Computed values

crystal	symmetry	system	functional	remark	result
Cu3Au-type Pt3Sn	-	-	DFT-LDA	-	density of states within about 0.2 eV of the Fermi level 0.312 states/eV per atom; mean Fermi velocity 3.043 10⁵ m/s
Y2Zn6In	#164	-	HISS	-	density of states within about 0.2 eV of the Fermi level 0.469 states/eV per atom
orthorhombic NiSi	#62	-	DFT-LDA	-	density of states within about 0.2 eV of the Fermi level 0.250 states/eV per atom
HfLiZn	#187	-	HSE03	-	density of states within about 0.2 eV of the Fermi level 0.523 states/eV per atom; mean Fermi velocity 4.073 10⁵ m/s
La2SbO2	I4/mmm	-	GGA-PBEsol	-	density of states within about 0.2 eV of the Fermi level 0.171 states/eV per atom
La2AlSi2	#71	on the lattice of Y2AlSi2	GGA-PBEsol	-	density of states within about 0.2 eV of the Fermi level 0.813 states/eV per atom
MgZrCo	#63	at 6 GPa	r²SCAN+rVV10	-	density of states within about 0.2 eV of the Fermi level 0.632 states/eV per atom
Sr3ZnAl3Si2	#189	-	GGA-PBEsol	doubtful	density of states within about 0.2 eV of the Fermi level 0.420 states/eV per atom
MoCoRh5In	#47	-	r²SCAN	-	density of states within about 0.2 eV of the Fermi level 0.781 states/eV per atom; spin polarisation near the Fermi level 3.79 %; largest spin moment on one atom 1.997 μB
MoN	#194	-0.5% uniaxial strain along [0001]	HSE	-	density of states within about 0.2 eV of the Fermi level 0.280 states/eV per atom; energy relative to the unstrained cell 0.597 meV/atom; uniaxial stress, positive in tension -3.481 GPa
MgCdCu	#129	on the lattice of MgAgCu	rVV10	-	density of states within about 0.2 eV of the Fermi level 0.226 states/eV per atom
Mn2CoSn	F-43m	-2% biaxial strain in the (111) plane	GGA-PBEsol	doubtful	density of states within about 0.2 eV of the Fermi level 0.993 states/eV per atom; mean Fermi velocity 1.060 10⁵ m/s; spin polarisation near the Fermi level 88.77 %; largest spin moment on one atom 2.862 μB; energy relative to the unstrained cell 10.88 meV/atom; mean in-plane stress, positive in tension -7.230 GPa
Ru7Al	#225	-	HSE	doubtful	density of states within about 0.2 eV of the Fermi level 1.020 states/eV per atom
TiIn	#123	on the lattice of TiAl	DFT-LDA	-	density of states within about 0.2 eV of the Fermi level 0.724 states/eV per atom; mean Fermi velocity 3.913 10⁵ m/s; Drude plasma energy (mean over directions) 4.604 eV; Drude plasma energy (in the basal plane) 4.985 eV; Drude plasma energy (along c) 3.730 eV; resistivity times mean free path, ρλ (mean over directions) 10.52 10⁻¹⁶ Ω m²
TaMo2Si2C5	#156	-	r²SCAN+SOC	-	density of states within about 0.2 eV of the Fermi level 0.374 states/eV per atom
Fe6SnSi	P4/mmm	-	r²SCAN	doubtful: it relaxed to a cell whose proportions differ from the given one's by over 8%	density of states within about 0.2 eV of the Fermi level 0.609 states/eV per atom; spin polarisation near the Fermi level -43.09 %; shear modulus (Hill average) 31.46 GPa; Young's modulus (Hill average) 88.33 GPa; elastic constant C11 192.5 GPa; elastic constant C12 159.7 GPa